SrAg2S2 (space group P-3m1); r²SCAN; D_calc: 5.47 g cm⁻³; ΔE vs. competing phases: 2 meV per atom; cohesive energy per atom: 3.75 eV atom⁻¹
olivine-type Al2MgS4; r²SCAN; D_calc: 2.55 g cm⁻³; ΔE vs. competing phases: -31 meV per atom; cohesive energy per atom: 4.36 eV atom⁻¹
TeTi (space group P-6m2, No. 187); r²SCAN; D_calc: 6.86 g cm⁻³; cohesive energy per atom: 4.19 eV atom⁻¹; DOS at EF: 0.248 per eV per atom
SrC2O2N2 (space group R3c); r²SCAN; D_calc: 3.32 g cm⁻³; ΔE vs. competing phases: -4 meV per atom; cohesive energy per atom: 5.98 eV atom⁻¹
KNaCl2 (space group Imma); r²SCAN+rVV10; D_calc: 2.11 g cm⁻³; ΔE vs. competing phases: 40 meV per atom; cohesive energy per atom: 3.35 eV atom⁻¹; vs experiment: Na0.5K0.5Cl (alloy, Fm-3m): density 2.0538 g/cm³ (X-ray density from lattice constant)
BaFe4Sb12 (space group Im-3, No. 204); r²SCAN; D_calc: 7.64 g cm⁻³; ΔE vs. competing phases: 49 meV per atom; cohesive energy per atom: 3.13 eV atom⁻¹; DOS at EF: 0.33 per eV per atom
BiO12Pa3Y2 (space group Cmmm, No. 65); r²SCAN; D_calc: 8.95 g cm⁻³; ΔE vs. competing phases: 6 meV per atom; cohesive energy per atom: 7.16 eV atom⁻¹
SbAsS3 (space group Pna21); r²SCAN+D4; D_calc: 3.65 g cm⁻³; vs experiment: SbAsS3 (getchellite, P21/c): density 3.92 g/cm³
PbBe2N2 (space group I4/mcm); r²SCAN; D_calc: 6.87 g cm⁻³; ΔE vs. competing phases: 341 meV per atom; cohesive energy per atom: 4.47 eV atom⁻¹
Br3CdNdO (space group R-3m, No. 166); r²SCAN+rVV10; D_calc: 5.47 g cm⁻³; ΔE vs. competing phases: 37 meV per atom
AlCLi (space group Pnma, No. 62); r²SCAN; D_calc: 2.54 g cm⁻³; ΔE vs. competing phases: -60 meV per atom; cohesive energy per atom: 4.49 eV atom⁻¹
CsO3RbSe (space group P-3m1, No. 164); r²SCAN; D_calc: 4.21 g cm⁻³; ΔE vs. competing phases: -7 meV per atom; cohesive energy per atom: 3.68 eV atom⁻¹
AgBiBr6Rb2 (space group Fm-3m, No. 225); r²SCAN+rVV10; D_calc: 4.59 g cm⁻³; ΔE vs. competing phases: 31 meV per atom; cohesive energy per atom: 2.85 eV atom⁻¹
C2Nb3S2 (space group R-3m, No. 166); r²SCAN; D_calc: 5.76 g cm⁻³; cohesive energy per atom: 6.66 eV atom⁻¹; DOS at EF: 0.466 per eV per atom
In5Sb (space group P-42m); r²SCAN+rVV10; D_calc: 7.25 g cm⁻³; cohesive energy per atom: 2.67 eV atom⁻¹; DOS at EF: 0.40 per eV per atom
Mg3V2B2O4 (space group R-3m); r²SCAN; D_calc: 4.44 g cm⁻³; ΔE vs. competing phases: 164 meV per atom; cohesive energy per atom: 5.63 eV atom⁻¹; DOS at EF: 0.22 per eV per atom